We ran r²SCAN on Mo diffusion along the Σ9 (221)[1-10] STGB in fcc Rh (remark: this method missed its lab check) and found that its migration barrier of the pair of substitutional Mo and a vacancy on Rh sites (along [1-10]) is 1.03 eV, its migration barrier of the pair of substitutional Mo and a vacancy on Rh sites (along [11-4]) is 1.08 eV, its migration barrier of the Mo interstitial or interstitialcy (along [1-10]) is 0.94 eV and its migration barrier of the Mo interstitial or interstitialcy (along [11-4]) is 1.24 eV.